At the PBE+D3(BJ) level, Ta replacing W (site 1 of 2) in MoWS₃Se in P3m1 (site fraction 1/6) shows a substitution energy E_sub of -0.54 eV.

At the DFT (r2SCAN) level, Br replacing S in Zr₂O₂TeS in P2₁ (site fraction 1/4) (remark: doubtful: it includes the strain energy of another functional's geometry) shows a substitution energy E_sub of 1.37 eV.

At the SevenNet-0 (machine-learned potential) level, Mg replacing Ni (4-fold site) in Ni₃S₄ in I4₁/amd (site fraction 1/12) shows a substitution energy E_sub of -0.53 eV.

At the PET-OMat-S (machine-learned potential) level, Sb replacing Be in BeBr₂ in C2/c (site fraction 1/10) (remark: doubtful: it includes the strain energy of another functional's geometry) shows a substitution energy E_sub of 2.78 eV.

At the PET-OMAD-S (machine-learned potential) level, Cd replacing Al (site 1 of 2) in AlGa₂Sb₃ in P3m1 (site fraction 1/6) shows a substitution energy E_sub of 0.62 eV.

According to PET-OMAD-S (machine-learned potential), Pb replacing Nb in NbTiCN in P4/mmm (site fraction 1/8) has a substitution energy E_sub of 7.63 eV.

At the MACE-MPA-0 (machine-learned potential) level, Sr replacing Sc (site 2 of 2) in Al₂Sc₃N₅ in C2/m (site fraction 1/9) shows a substitution energy E_sub of 4.57 eV.

At the MACE-MPA-0 (machine-learned potential) level, Hf replacing Y in InScYN₃ in Imm2 (site fraction 1/5) shows a substitution energy E_sub of -0.75 eV.

At the PBE+D3(BJ) level, Sb replacing Si in GeSiO₄ in I4̄ (site fraction 1/5) (remark: doubtful: it includes the strain energy of another functional's geometry) shows a substitution energy E_sub of 6.22 eV.

At the PBE+D4 level, Te replacing As in CuPt-ordered Ga₂PAs (site fraction 1/7) (remark: doubtful: it includes the strain energy of another functional's geometry) shows a substitution energy E_sub of 0.92 eV.

At the DFT (PBEsol) level, O replacing N (site 2 of 4) in ZrHf₅N₆ in P2/m (site fraction 1/12) shows a substitution energy E_sub of -0.98 eV.

At the DFT-LDA level, Nb replacing Zr in ZrHf in P6̄m2 ((0001)-oriented, in-plane biaxial strain of -3%, 1 of 18 sites doped) (remark: doubtful: it includes the strain energy of another functional's geometry) shows a substitution energy E_sub of 0.48 eV.

At the MACE-MPA-0 (machine-learned potential) level, Cl replacing Se in MnSe in R3̄m (site fraction 1/14) shows a substitution energy E_sub of -0.02 eV.

At the r2SCAN+D3(BJ) level, Te replacing P (site 1 of 3) in a sheet of GeP (site fraction 1/18) (remark: doubtful: it includes the strain energy of another functional's geometry) shows a substitution energy E_sub of 1.13 eV.

According to optB86b-vdW, In substituting for Si (site 2 of 3) in W2Si3C5 in R3m (1 in 12) (remark: doubtful: it includes the strain energy of another functional's geometry) has a substitution energy E_sub of 3.19 eV.

According to DFT (PBEsol), Al replacing Si in CsCl-type RuSi (site fraction 1/16) has a substitution energy E_sub of -0.43 eV.

According to SevenNet-0 (machine-learned potential), Ta substituting for Ru in KLaRu2O6 in Amm2 (1 in 6) has a substitution energy E_sub of -6.45 eV.

According to WC, Zn replacing Ga in luzonite-type Ga₃InAs₄ (site fraction 1/12) (remark: doubtful: it includes the strain energy of another functional's geometry) has a substitution energy E_sub of 0.54 eV.

At the DFT (PBE) level, Ni replacing Ag in Sc₂AgNaTe₂Se₂ in P4/mmm (site fraction 1/4) shows a substitution energy E_sub of 0.15 eV.

At the WC level, Cd replacing Ga (site 4 of 4) in Al₄Ga₄P₃As₅ in Pm (site fraction 1/8) (remark: doubtful: it includes the strain energy of another functional's geometry) shows a substitution energy E_sub of 1.20 eV.

According to DFT-LDA, Au replacing Hg (next to 3 Se and 1 Te) in Hg₂SeTe in P3m1 (site fraction 1/18) (remark: doubtful: it includes the strain energy of another functional's geometry) has a substitution energy E_sub of 0.74 eV.

At the MACE-MPA-0 (machine-learned potential) level, C replacing N in AlGaNP in P3m1 (site fraction 1/9) shows a substitution energy E_sub of 2.18 eV.

At the DFT-LDA level, As substituting for P in LiPF6 in R-3 (1 in 4) (remark: doubtful: it includes the strain energy of another functional's geometry) shows a substitution energy E_sub of 3.31 eV.

At the DFT-LDA level, S replacing N in Ti₄C₃N in R3̄m (site fraction 1/4) (remark: doubtful: it includes the strain energy of another functional's geometry) shows a substitution energy E_sub of 2.46 eV.